DFT results

Task: estimate the PBEsol result for a N dopant on an O site (N$_{\mathrm{O}}$) (4-fold site) in trigonal Zn$_{2}$SiO$_{4}$ (space group P-3m1) (6.25% N substitution).
Answer: total spin moment m$_{s}$ of the cell 0.999 Bohr magnetons and largest local magnetic moment (spin contribution) 0.351 Bohr magnetons

Q: What does r²SCAN+D3(BJ)-ATM give for a (100)-oriented surface of tetragonal Sr$_{2}$Pd (space group I4/mcm) (film thickness 7.4 Å)?
A: The specific surface energy is 0.41 J/m^2.

Task: estimate the r2SCAN result for a neutral Mg antisite on the Al site (Mg$_{\mathrm{Al}}$) in rhombohedral MgLuAlO$_{4}$ (space group R3m) (28 atoms per supercell).
Answer: total spin moment m$_{s}$ of the cell 1 Bohr magnetons and largest local magnetic moment (spin contribution) 0.093 Bohr magnetons

Q: What does optPBE-vdW give for MoAs (space group P3m1)?
A: The D(E) averaged from about 0.4 eV below to about 0.4 eV above E$_{F}$ is 0.489 states/eV per atom.

Q: What does PBEsol give for orthorhombic Ru$_{6}$Co$_{6}$CuNi$_{3}$ (space group Fmm2)?
A: The D(E) averaged from about 0.4 eV below to about 0.4 eV above E$_{F}$ is 1.288 states/eV per atom, the spin polarization around the Fermi energy is -12.30 %, the largest local magnetic moment (spin contribution) is 1.432 Bohr magnetons and the ΔE$_{mix}$ vs. Pmm2 Ru$_{3}$Co$_{3}$Cu$_{2}$ and Pmm2 Ru$_{3}$Co$_{3}$Ni$_{2}$ is 0.373 meV atom⁻¹.

Task: estimate the r2SCAN result for the (100) surface of MoAlSb (space group I4mm) (5.2 Å film).
Answer: specific surface energy 1.74 J/m^2

Task: estimate the SevenNet-l3i5 (machine-learned potential) result for neutral H in an interstitial position (H$_{\mathrm{i}}$) in trigonal NaMgCuF$_{6}$ (space group P312) (relative to the pure elements, supercell of 27 atoms).
Answer: defect formation energy -2.08 eV

Q: What does HISS give for Si5GeSn4 (space group I-4m2)?
A: The calculated width of the largest electronic gap close to E$_{F}$ is 1.008 eV and the calculated E$_{gap}$ (HOMO-LUMO) is 1.008 eV.

Task: estimate the MACE-MPA-0 (machine-learned potential) result for a Mn dopant on a Ni site (Mn$_{\mathrm{Ni}}$) in tetragonal Ni$_{2}$B (space group I4/mcm) (1 out of 16).
Answer: substitutional energy -0.05 eV

Q: What does HISS give for a (100)-oriented surface of tetragonal Cs$_{2}$TcBr$_{4}$I$_{2}$ (space group I4/mmm) (film thickness 11.7 Å)?
A: The calculated VBM–CBM gap is 0.00 eV.

Q: What does MS0 give for Ga substituting for Au in AuAl (space group Pnma) (25% Ga) (remark: doubtful: the cells may differ in a second way, such as a distortion that only some of them made, so their differences needn't come from the stated change)?
A: The D(E) averaged from about 0.4 eV below to about 0.4 eV above E$_{F}$ is 0.261 states/eV per atom.

Q: What does LDA give for tetragonal RhAg$_{8}$ (space group I4/mmm) (remark: doubtful: it includes the strain energy of another functional's geometry)?
A: The formation energy is 0.12 eV atom⁻¹.